First-principles data

Q: What does transition-state theory on ωB97M-V//r2SCAN+rVV10 give for the reaction O-H* + Hf(MeCp)2Me2 → O-Hf(MeCp)Me2* + MeCpH (Hf(MeCp)2Me2 = dimethylbis(methylcyclopentadienyl)hafnium) at a full inhibitor layer of (dimethylamino)trimethylsilane (bound by SiMe3(NMe2) + H* → SiC3H9* + C2H7N; 2.5 per nm²) on a-HfO₂ (6.7 OH/nm²) (1.19 nm² surface unit cell, gas-phase pressure of 10 Pa) (remark: not checked against measurements; from a constrained structure, not a true saddle; one patch of a glass that a learned potential made; the final products' energy is unknown; with estimated vibrations)?
A: The log10 of the net rate per site in s⁻¹, ignoring competing reactions (150 °C) is -39.4, the log10 of the net rate per site in s⁻¹, ignoring competing reactions (250 °C) is -32.4 and the log10 of the net rate per site in s⁻¹, ignoring competing reactions (350 °C) is -27.6.